DFT results

* InP(110) slab, 10.5 Å film: PBE+D3(BJ) electron affinity 4.14 eV; vs lab value: electron affinity 4.38 eV (single crystal, (110) face, photoelectric threshold minus gap)